{"compound": "AlGaScN3(010)", "space_group": "No. 44", "system": "slab thickness = 8.7 Å", "method": "GGA-PBEsol", "mean distance to the nearest neighbour [Å]": 2.071, "distance between the film's outermost nuclei [Å]": 6.517, "shortest distance between two atoms [Å]": 2.034}
{"compound": "InSe", "space_group": "R3m", "system": "sheet, 3 layers", "method": "PBE+D3(BJ)", "mean distance to the nearest neighbour [Å]": 2.656, "height between the outermost atoms [Å]": 21.98, "mean spacing of the layers [Å]": 8.305}
{"compound": "rutile HfO2(100)", "space_group": "No. 136", "system": "slab thickness = 12.0 Å", "method": "r²SCAN", "mean distance to the nearest neighbour [Å]": 2.016, "distance between the film's outermost nuclei [Å]": 11.57, "shortest distance between two atoms [Å]": 1.969}
{"compound": "orthorhombic PtSi(001)", "system": "slab thickness = 12.0 Å", "method": "GGA-PBE", "mean distance to the nearest neighbour [Å]": 2.420, "distance between the film's outermost nuclei [Å]": 11.02, "shortest distance between two atoms [Å]": 2.379}
{"compound": "MoW2GeSi5(010)", "space_group": "No. 8", "system": "slab thickness = 9.1 Å", "method": "GGA-PBEsol", "mean distance to the nearest neighbour [Å]": 2.533, "distance between the film's outermost nuclei [Å]": 7.327, "shortest distance between two atoms [Å]": 2.482}
{"compound": "L10 NiPt", "space_group": "P4/mmm", "system": "(110) surface, 7.7 Å film", "method": "GGA-PBE", "mean distance to the nearest neighbour [Å]": 2.595, "distance between the film's outermost nuclei [Å]": 5.697, "shortest distance between two atoms [Å]": 2.580}
{"compound": "ZrOS(001)", "space_group": "No. 198", "system": "slab thickness = 5.7 Å", "method": "GGA-PBEsol", "mean distance to the nearest neighbour [Å]": 2.112, "distance between the film's outermost nuclei [Å]": 4.307, "shortest distance between two atoms [Å]": 1.903}
{"compound": "FeTlCs2F6(110)", "space_group": "No. 225", "system": "slab thickness = 9.9 Å", "method": "GGA-PBE", "mean distance to the nearest neighbour [Å]": 2.249, "distance between the film's outermost nuclei [Å]": 9.004, "shortest distance between two atoms [Å]": 1.907}
{"compound": "ordered Cd0.5Zn0.5Se0.5Te0.5(11-20)", "space_group": "No. 156", "system": "slab thickness = 6.4 Å", "method": "GGA-PBEsol", "mean distance to the nearest neighbour [Å]": 2.517, "distance between the film's outermost nuclei [Å]": 4.974, "shortest distance between two atoms [Å]": 2.395}
{"compound": "ordered PbS0.75Se0.25(10-10)", "space_group": "No. 166", "system": "slab thickness = 6.2 Å", "method": "GGA-PBE", "mean distance to the nearest neighbour [Å]": 2.736, "distance between the film's outermost nuclei [Å]": 7.325, "shortest distance between two atoms [Å]": 2.559}
{"compound": "ordered InSe0.5S0.5(100)", "space_group": "No. 31", "system": "slab thickness = 8.2 Å", "method": "GGA-PBE", "mean distance to the nearest neighbour [Å]": 2.535, "distance between the film's outermost nuclei [Å]": 6.845, "shortest distance between two atoms [Å]": 2.412}
{"compound": "zinc blende CdTe(110)", "system": "slab thickness = 6.9 Å", "method": "GGA-PBEsol", "mean distance to the nearest neighbour [Å]": 2.761, "distance between the film's outermost nuclei [Å]": 4.958, "shortest distance between two atoms [Å]": 2.748}
{"compound": "MnNiAl2", "space_group": "P4/mmm", "system": "(110) surface, 4.0 Å film", "method": "GGA-PBE", "mean distance to the nearest neighbour [Å]": 2.493, "distance between the film's outermost nuclei [Å]": 2.099, "shortest distance between two atoms [Å]": 2.445}
{"compound": "Bi2Pb2Te5(010)", "space_group": "No. 8", "system": "slab thickness = 9.5 Å", "method": "GGA-PBEsol", "mean distance to the nearest neighbour [Å]": 3.022, "distance between the film's outermost nuclei [Å]": 7.436, "shortest distance between two atoms [Å]": 2.899}
{"compound": "ordered Zr0.5Ti0.5Te2", "space_group": "No. 10", "system": "nanosheet, 2 layers thick", "method": "PBE+D3(BJ)", "mean distance to the nearest neighbour [Å]": 2.796, "height between the outermost atoms [Å]": 10.17, "mean spacing of the layers [Å]": 6.516}
{"compound": "GeIn2Te4", "space_group": "No. 166", "system": "nanosheet, layer number N = 1", "method": "r²SCAN+rVV10", "mean distance to the nearest neighbour [Å]": 2.902, "height between the outermost atoms [Å]": 10.36, "lattice constant a [Å]": 4.231}